## Ge2O6Pd (space group No. 162)
HSE06 hybrid DFT results
calculated band-gap energy: 1.87 eV

## CsGe8H (space group P21/m)
HSE06 hybrid DFT results
calculated band-gap energy: 0.70 eV

## BiRhS (space group P213)
r2SCAN+rVV10 results
ρ: 9.79 g cm⁻³
ΔE vs. competing phases: -76 meV per atom
cohesion energy: 4.34 eV atom⁻¹
experiment: density 9.88 g/cm³ (pyrite-type derivative, 298 K, X-ray density)

## nickel aluminum oxide (space group No. 74), temperature: 300
r2SCAN+U results
four-phonon contribution to the total scattering rate of heat-carrying phonons at 300 K (BTE, r2SCAN+U): 2.0 %
phonon mean free path at 50% cumulative lattice thermal conductivity at 300 K (BTE, r2SCAN+U): 131.4 nm

## Ca2Pd6H (space group Fm-3m)
r2SCAN meta-GGA results
calculated band-gap energy: 0.00 eV

## cadmium zinc oxide (CdZn2O3) (space group No. 9)
r2SCAN meta-GGA results
formation enthalpy: -1.46 eV atom⁻¹

## rock-salt CaO (space group Fm-3m)
r2SCAN meta-GGA results
ρ: 3.38 g cm⁻³
ΔE vs. competing phases: -965 meV per atom
cohesion energy: 5.68 eV atom⁻¹
experiment: density 3.34 g/cm³ (cubic, 298 K), cohesive energy 1062.5 kJ/mol (298 K, standard enthalpy of atomisation)

## lanthanum bismuth oxide (La2BiO2) (space group No. 63)
r2SCAN meta-GGA results
remark: without spin-orbit coupling
calculated band-gap energy: 0.09 eV

## Ba2CuLa4O10Pt (space group No. 65)
Boltzmann equation in r2SCAN+U results
off-diagonal share of the phonon thermal conductivity at 300 K in an r2SCAN+U BTE calculation: 19.69 %
r2SCAN+U average phonon linewidth-to-frequency ratio at 300 K: 3.1 %

## AgO12Pb2V3Zn2 (space group No. 142)
r2SCAN+U results
formation enthalpy: -1.94 eV atom⁻¹

## ScHf7Os8 (space group P4/mmm)
r2SCAN meta-GGA results
K_0: 228 GPa

## sodium beryllium boride (NaBeB4) (space group No. 63)
r2SCAN, from the optical spectrum results
ω_p,intra: 5.09 eV

## Cu2Na2SSe (space group No. 59)
r2SCAN+rVV10 with independent particles and HSE06's gap, where absorption reaches 1 per μm results
photon energy at α = 1 × 10⁴ cm⁻¹: 1.41 eV

## YSiI (space group P-3m1), (0001) surface
r2SCAN meta-GGA results
vacuum work function: 4.20 eV

## molybdenum iridium boride (Mo2Ir3B5) (space group No. 44)
Eliashberg theory (on r2SCAN's linear response, with PBEsol's spin-orbit correction) results
electron–phonon coupling constant times mean square phonon energy (r2SCAN, including any spin–orbit correction): 547 meV²
ω_log (r2SCAN, with any SOC correction): 25.5 meV

## magnesium aluminum germanide (MgAlGe) (space group No. 129)
r2SCAN meta-GGA results
formation enthalpy: -0.05 eV atom⁻¹